DFT results

r²SCAN+rVV10 run on Ba₆RhTe₂I₃ (space group C2/m, #12) finished: states at the Fermi level per eV per atom of its element (Ba 5d) = 1.05, states at the Fermi level per eV per atom of its element (Rh 4d) = 0.33, states at the Fermi level per eV per atom of its element (Te 5s) = 0.005, states at the Fermi level per eV per atom of its element (Te 5p) = 0.039, states at the Fermi level per eV per atom of its element (I 5p) = 0.043
r²SCAN+rVV10 run on VTeSe (space group P-1) finished: states at the Fermi level per eV per atom of its element (V 3d) = 0.65, states at the Fermi level per eV per atom of its element (Te 5s) = 0.004, states at the Fermi level per eV per atom of its element (Te 5p) = 0.13, states at the Fermi level per eV per atom of its element (Se 4p) = 0.15
r2SCAN run on Ni₂Rh₃Ir (space group P4/mmm, #123) finished: states at the Fermi level per eV per atom of its element (Ni 3d) = 1.02, states at the Fermi level per eV per atom of its element (Rh 4d) = 0.92, states at the Fermi level per eV per atom of its element (Ir 5d) = 0.96
r2SCAN run on BaPd4Ga6 (space group P-6m2) finished: states at the Fermi level per eV per atom of its element (Ba 5d) = 0.31, states at the Fermi level per eV per atom of its element (Pd 4d) = 0.20, states at the Fermi level per eV per atom of its element (Ga 4s) = 0.077, states at the Fermi level per eV per atom of its element (Ga 4p) = 0.27